Computed values

With DFT (LDA), we obtain for the (001) surface of monoclinic Ru2Rh (space group C2/c) (10.6-Å-thick slab) an average nearest-neighbor distance ⟨d_NN⟩ of 2.573 Å, a vertical distance between the film's topmost and bottommost nuclei of 8.459 Å and a minimum nearest-neighbour distance of 2.545 Å.
Calculations on the (010) surface of V2O5 (space group Pmmn) (11.6 Å film) with DFT-r2SCAN yield an IP of 6.50 eV.